| Compound | Symmetry | Case | Theory | Remark | Result |
|---|---|---|---|---|---|
| L12 Pt3Sn | Pm-3m | -1% biaxial strain in the (001) plane | MS0 | - | density of states within about 0.2 eV of the Fermi level 0.300 states/eV per atom; mean Fermi velocity 3.422 10⁵ m/s; energy relative to the unstrained cell 4.024 meV/atom; mean in-plane stress, positive in tension -3.400 GPa |
| AgB | R-3m | - | r2SCAN | - | density of states within about 0.2 eV of the Fermi level 0.251 states/eV per atom |
| CsAgAlF$_{6}$ | C2 | using the RbAgAlF$_{6}$ cell parameters | r2SCAN | - | density of states within about 0.2 eV of the Fermi level 0.612 states/eV per atom |
| Ba2Sr2Ag | P4/mmm | on the lattice of Ba2Sr2Cu | rMS-RPBEl | - | density of states within about 0.2 eV of the Fermi level 0.984 states/eV per atom |
| AuRhCu2 | P4/mmm | - | LDA | doubtful: it relaxed to a cell whose proportions differ from the given one's by over 8% | density of states within about 0.2 eV of the Fermi level 0.688 states/eV per atom; mean Fermi velocity 3.841 10⁵ m/s |
| ordered MoGe$_{0.5}$Sn$_{0.5}$ | R-3m | - | r2SCAN | - | density of states within about 0.2 eV of the Fermi level 0.742 states/eV per atom |
| MgTi$_{2}$C | R3m | - | HSE06 | - | density of states within about 0.2 eV of the Fermi level 0.453 states/eV per atom; mean Fermi velocity 4.123 10⁵ m/s |
| Cu$_{8}$Ga | I4/mmm | - | PBEsol+SOC | - | density of states within about 0.2 eV of the Fermi level 0.305 states/eV per atom |
| NbTaS$_{3}$Te | P3m1 | using the NbVS$_{3}$Te cell parameters | LDA | - | density of states within about 0.2 eV of the Fermi level 0.982 states/eV per atom |
| LaPtGe2Sn | I4mm | - | r2SCAN | - | density of states within about 0.2 eV of the Fermi level 0.268 states/eV per atom |
| Ba2CaNbSe6 | C2/m | - | r2SCAN-L | - | density of states within about 0.2 eV of the Fermi level 0.452 states/eV per atom |
| Sc$_{2}$HfIr$_{2}$ | P-3m1 | uniaxial strain ε = +1.5% along [11-20] | PBEsol | - | density of states within about 0.2 eV of the Fermi level 0.592 states/eV per atom; energy relative to the unstrained cell 1.966 meV/atom; uniaxial stress, positive in tension 2.148 GPa |
| WPd$_{3}$Cu$_{2}$ | P4/mmm | - | PBEsol | - | density of states within about 0.2 eV of the Fermi level 0.594 states/eV per atom; shear modulus (Hill average) 81.17 GPa; Young's modulus (Hill average) 215.8 GPa; elastic constant C11 338.4 GPa; elastic constant C12 121.7 GPa; elastic constant C13 186.9 GPa |
| Sc$_{3}$C$_{2}$ | P-3m1 | under 5 GPa | r2SCAN | - | density of states within about 0.2 eV of the Fermi level 0.483 states/eV per atom |
| Pd4Si3Ge | Pm | - | r2SCAN+SOC | - | density of states within about 0.2 eV of the Fermi level 0.231 states/eV per atom |
| CdSc2ZrO | P4/mmm | - | LDA | - | density of states within about 0.2 eV of the Fermi level 0.492 states/eV per atom; shear modulus (Hill average) 79.61 GPa; Young's modulus (Hill average) 198.6 GPa; elastic constant C11 231.6 GPa; elastic constant C12 76.67 GPa; elastic constant C13 72.31 GPa |
| CaPtCN | P4/nmm | using the CaNiCN cell parameters | r2SCAN | - | density of states within about 0.2 eV of the Fermi level 0.168 states/eV per atom |
| LaCuNiGe$_{2}$ | I-4m2 | using the LaCuAuGe$_{2}$ cell parameters | WC | - | density of states within about 0.2 eV of the Fermi level 0.522 states/eV per atom |
| AuSn$_{2}$ | Pnnm | - | r2SCAN | - | density of states within about 0.2 eV of the Fermi level 0.339 states/eV per atom; Drude plasma energy (mean over directions) 5.797 eV; resistivity times mean free path, ρλ (mean over directions) 15.03 10⁻¹⁶ Ω m² |
| Pd$_{2}$Si$_{3}$ | P6$_{3}$/mmc | using the Ni$_{2}$Si$_{3}$ cell parameters | OFR2 | - | density of states within about 0.2 eV of the Fermi level 0.213 states/eV per atom |
| YPd$_{2}$Al | P6$_{3}$/mmc | under 3 GPa | PBEsol | - | density of states within about 0.2 eV of the Fermi level 0.550 states/eV per atom |
| Ba$_{2}$P | Fm-3m | - | PBEsol | - | density of states within about 0.2 eV of the Fermi level 0.820 states/eV per atom; mean Fermi velocity 3.318 10⁵ m/s; shear modulus (Hill average) 11.05 GPa; Young's modulus (Hill average) 29.81 GPa; elastic constant C11 62.07 GPa; elastic constant C12 18.18 GPa |
| MgCdPd$_{3}$Si | R3m | uniaxial strain ε = -0.8% along [1-100] | HSE06 | - | density of states within about 0.2 eV of the Fermi level 0.141 states/eV per atom; energy relative to the unstrained cell 0.479 meV/atom; uniaxial stress, positive in tension -1.201 GPa |
| Zr2CoSi2 | C2/m | - | rev-vdW-DF2 | - | density of states within about 0.2 eV of the Fermi level 0.720 states/eV per atom |
| ordered Ti$_{3}$Te$_{0.5}$Se$_{1.5}$ | Amm2 | - | SCAN | - | density of states within about 0.2 eV of the Fermi level 0.455 states/eV per atom |
| FeNi$_{3}$B$_{2}$ | Fmm2 | - | AM05 | not the ground state | density of states within about 0.2 eV of the Fermi level 0.813 states/eV per atom; spin polarisation near the Fermi level -29.60 %; largest spin moment on one atom 1.859 μB |
| HfZrMoRh | P4mm | - | r2SCAN | - | density of states within about 0.2 eV of the Fermi level 0.776 states/eV per atom; mean Fermi velocity 3.493 10⁵ m/s |
| Ti$_{3}$HfC$_{3}$N | Amm2 | using the Ti$_{3}$NbC$_{3}$N cell parameters | r2SCAN | - | density of states within about 0.2 eV of the Fermi level 0.206 states/eV per atom |
| Nb$_{3}$CN$_{2}$ | Cm | - | PBEsol | - | density of states within about 0.2 eV of the Fermi level 0.434 states/eV per atom; shear modulus (Hill average) 193.0 GPa; Young's modulus (Hill average) 482.0 GPa; Drude plasma energy (mean over directions) 3.764 eV; resistivity times mean free path, ρλ (mean over directions) 13.54 10⁻¹⁶ Ω m²; Poisson's ratio (Hill average) 0.249 |
| ordered NbW$_{0.5}$Mo$_{0.5}$ | Cmm2 | - | optB88-vdW | - | density of states within about 0.2 eV of the Fermi level 0.664 states/eV per atom; mean Fermi velocity 6.165 10⁵ m/s |
| ordered Ca$_{0.5}$Sr$_{1.5}$Zn | P4mm | using the BaSr$_{3}$Zn$_{2}$ cell parameters | HISS | - | density of states within about 0.2 eV of the Fermi level 0.905 states/eV per atom |
| Ti$_{4}$WCu$_{3}$ | P4/mmm | using the Ti$_{4}$WZn$_{3}$ cell parameters | LDA | doubtful: the smearing may have much effect on the result | density of states within about 0.2 eV of the Fermi level 1.321 states/eV per atom; spin polarisation near the Fermi level -0.11 %; largest spin moment on one atom 0.312 μB |